Simulation summary

BGeNb2 (#194) by optPBE-vdW -> average DOS within approximately ±0.4 eV of the Fermi level 0.477 states/eV per atom
rhombohedral perovskite CuLaO3 by r2SCAN+SOC -> average DOS within approximately ±0.4 eV of the Fermi level 0.239 states/eV per atom
AgCu4PdSn2 (#6), neutral copper-site vacancy (site 3 of 4), 32 atoms/cell by optPBE-vdW -> average DOS within approximately ±0.4 eV of the Fermi level 0.324 states/eV per atom
PSb2Sc6 (#189), neutral native scandium interstitial, 27 atoms/cell by DFT (PBEsol) -> average DOS within approximately ±0.4 eV of the Fermi level 0.975 states/eV per atom
MoNbS2Se2 (#6), neutral sulfur-site vacancy (site 3 of 4), 24 atoms/cell by r2SCAN meta-GGA -> average DOS within approximately ±0.4 eV of the Fermi level 0.481 states/eV per atom
HfSnZr (#129) by DFT (PBEsol) -> average DOS within approximately ±0.4 eV of the Fermi level 0.774 states/eV per atom
HfSb2 (#140), titanium at the hafnium position, on 1 of 8 sublattice sites by r2SCAN meta-GGA -> average DOS within approximately ±0.4 eV of the Fermi level 0.293 states/eV per atom
AlAs4In6P3 (#8), neutral aluminum-on-arsenic antisite (site 3 of 4), 42 atoms/cell by HSE12s -> average DOS within approximately ±0.4 eV of the Fermi level 0.343 states/eV per atom
C3NS4Y8 (#166), tellurium at the sulfur position (site 2 of 2), on 1 of 8 sublattice sites by r2SCAN meta-GGA -> average DOS within approximately ±0.4 eV of the Fermi level 0.150 states/eV per atom
Al3Cu2Ir2Ni (#35), neutral nitrogen interstitial defect, 32 atoms/cell by HSEsol -> average DOS within approximately ±0.4 eV of the Fermi level 0.323 states/eV per atom
Ge8SiSn3 (#25), phosphorus at the tin position (next to 2 Si and 2 Sn), on 1 of 12 sublattice sites by DFT (PBEsol) -> average DOS within approximately ±0.4 eV of the Fermi level 0.150 states/eV per atom
6R-Se2Ta, ruthenium at the tantalum position (site 1 of 2), on 1 of 8 sublattice sites by r2SCAN meta-GGA (remark: doubtful: the cells may differ in a second way, such as a distortion that only some of them made, so their differences needn't come from the stated change) -> average DOS within approximately ±0.4 eV of the Fermi level 0.404 states/eV per atom